Simulation summary

CuNi3O4 (C2/m) by r2SCAN+U+rVV10 -> net magnetic moment 0.00 μB per atom
Sr2Si(CN2)4 (I-42m) by r2SCANh -> net magnetic moment 0.00 μB per atom
schafarzikite-type zinc antimonite by r2SCAN meta-GGA -> net magnetic moment 0.00 μB per atom
FePtO3 (R-3) by r2SCAN+U (remark: the magnetic order is undecided) -> net magnetic moment 0.80 μB per atom
Co21Ge2B6 (Fm-3m) by r2SCAN meta-GGA -> net magnetic moment 0.85 μB per atom [experiment: saturation moment per atom = 0.406 μB (Cr23C6 type)]
Cu3Ti2Ta2O12 (Pn-3) by r2SCANh -> net magnetic moment 0.00 μB per atom
Ca4GaSn3 (Pmm2) by r2SCAN meta-GGA -> net magnetic moment 0.00 μB per atom
HgTe6 (C2) by r2SCAN meta-GGA -> net magnetic moment 0.00 μB per atom
wolframite-type magnesium molybdate by HSE06 hybrid DFT -> net magnetic moment 0.00 μB per atom
hexagonal magnesium boron nitride by r2SCAN+rVV10 -> net magnetic moment 0.00 μB per atom
V2P2O7 (C2/c) by r2SCAN+U -> net magnetic moment 0.00 μB per atom
Sc4As3Te (P6_3/mmc) by r2SCAN meta-GGA -> net magnetic moment 0.00 μB per atom